First-principles data

According to GGA-PBEsol, cubic RuCu$_{7}$ (Fm-3m) has a lowest ω$_{opt}$(Γ) (< 0 if imaginary) of 102.4 cm⁻¹, an electron-phonon mass enhancement parameter λ of 0.199 and an electron mean free path at room temperature of 8.979 nm.
According to optPBE-vdW, SnTe (R-3m) (+1.5% biaxial strain in the (0001) plane, other dimensions held) has a lowest ω$_{opt}$(Γ) (< 0 if imaginary) of 39.64 cm⁻¹.
According to HSE06, tetragonal TiMn$_{2}$ (I4/mmm) has a lowest ω$_{opt}$(Γ) (< 0 if imaginary) of 235.2 cm⁻¹.
At the HSE06 level, orthorhombic Ca$_{3}$In$_{2}$Al (Cmmm) shows a lowest ω$_{opt}$(Γ) (< 0 if imaginary) of 32.09 cm⁻¹.
According to SevenNet-0 (machine-learned potential), rhombohedral Cd$_{3}$Hg$_{2}$SeTe$_{4}$ (R3m) (-2.4% biaxial strain in the (10-10) plane, other dimensions held) has a lowest ω$_{opt}$(Γ) (< 0 if imaginary) of 14.51 cm⁻¹.
According to MACE-MPA-0 (machine-learned potential), tetragonal FePt$_{2}$Ni (P4/mmm) (-2.25% uniaxial strain along [001]) has a lowest ω$_{opt}$(Γ) (< 0 if imaginary) of 111.4 cm⁻¹.
At the HSE06 level, rhombohedral Mg$_{2}$PH (R-3m) shows a lowest ω$_{opt}$(Γ) (< 0 if imaginary) of -349.5 cm⁻¹.
At the BEEF-vdW level, tetragonal Hg$_{3}$SeTe$_{2}$ (I-4m2) (-0.75% uniaxial strain along [100]) shows a lowest ω$_{opt}$(Γ) (< 0 if imaginary) of 10.21 cm⁻¹.
At the HSE06 level, YMnIr2Al (I-4m2) (remark: not the ground state) shows a lowest ω$_{opt}$(Γ) (< 0 if imaginary) of 89.80 cm⁻¹.
At the PET-OMAD-S (machine-learned potential) level, tetragonal LaPdZnPb2 (I-4m2, #119) shows a lowest ω$_{opt}$(Γ) (< 0 if imaginary) of -58.26 cm⁻¹.
At the PET-OMat-S (machine-learned potential) level, tetragonal Ca$_{2}$CdIn (P4/mmm) shows a lowest ω$_{opt}$(Γ) (< 0 if imaginary) of 69.10 cm⁻¹.
At the PET-OMat-S (machine-learned potential) level, rhombohedral GeSi$_{8}$C (R3m) shows a lowest ω$_{opt}$(Γ) (< 0 if imaginary) of 70.55 cm⁻¹.
At the PET-OMat-S (machine-learned potential) level, cubic NiAuIn (F-43m) shows a lowest ω$_{opt}$(Γ) (< 0 if imaginary) of 108.8 cm⁻¹.
At the PET-OMAD-S (machine-learned potential) level, tetragonal CaHfN$_{2}$ (I4$_{1}$/amd) shows a lowest ω$_{opt}$(Γ) (< 0 if imaginary) of -169.5 cm⁻¹.
According to r²SCAN, tetragonal Nb$_{2}$MoCo (P4/mmm) (+1.2% uniaxial strain along [001]) has a lowest ω$_{opt}$(Γ) (< 0 if imaginary) of 116.1 cm⁻¹.
According to r2SCAN+D3(BJ), trigonal In$_{2}$Ga$_{2}$STe$_{3}$ (P3m1) (-1.5% biaxial strain in the (0001) plane) has a lowest ω$_{opt}$(Γ) (< 0 if imaginary) of 16.80 cm⁻¹.
According to PET-OMat-S (machine-learned potential), Hg7S3SeTe3 (R3m) has a lowest ω$_{opt}$(Γ) (< 0 if imaginary) of 13.49 cm⁻¹.
According to r²SCAN, Zn6SSe5 (P3m1) has a lowest ω$_{opt}$(Γ) (< 0 if imaginary) of 33.76 cm⁻¹, a directionally averaged lattice thermal conductivity κ$_{L}$ at room temperature of 13.66 W/mK, a lattice thermal conductivity κ$_{⊥}$ (normal to c) at room temperature of 14.82 W/mK and a mean κ$_{lat}$ of the monoisotopic crystal at room temperature of 14.25 W/mK.
According to r²SCAN, tetragonal Cd$_{4}$SnTe$_{5}$ (I4/mmm) (on the lattice of Ca4SnTe5) has a lowest ω$_{opt}$(Γ) (< 0 if imaginary) of -43.32 cm⁻¹.
According to GGA-PBEsol, cubic LiAgS (F-43m) has a lowest ω$_{opt}$(Γ) (< 0 if imaginary) of 150.9 cm⁻¹.
At the GGA-PBEsol level, hexagonal Al$_{4}$SiC$_{4}$ shows a lowest ω$_{opt}$(Γ) (< 0 if imaginary) of 80.57 cm⁻¹.
At the MACE-MPA-0 (machine-learned potential) level, cubic Cs$_{2}$KCuF$_{6}$ (Fm-3m) (-1.6% biaxial strain in the (111) plane) shows a lowest ω$_{opt}$(Γ) (< 0 if imaginary) of 55.57 cm⁻¹.
At the GGA-PBEsol level, tetragonal Sr$_{3}$CaBr$_{8}$ (I4/mmm) shows a lowest ω$_{opt}$(Γ) (< 0 if imaginary) of 14.37 cm⁻¹, an average ε$_{∞}$ of 3.500, a long-wavelength refractive index n$_{∞}$ averaged over polarisation directions of 1.871 and a Δn (n$_{e}$ − n$_{o}$) of -0.001.
At the SevenNet-0 (machine-learned potential) level, orthorhombic ZrMo$_{3}$N$_{2}$ (Amm2) shows a lowest ω$_{opt}$(Γ) (< 0 if imaginary) of -96.10 cm⁻¹.